{"compound": "Mo4Ta5V", "space_group": "No. 123", "system": "(110)-oriented surface, film thickness 4.5 Å", "method": "r2SCAN+SOC", "E_vac − E_F [eV]": 4.52}
{"compound": "Hf2IrO8W", "space_group": "No. 35", "system": "(010)-oriented surface, film thickness 10.2 Å", "method": "DFT-HSE06", "E_vac − E_F [eV]": 4.40}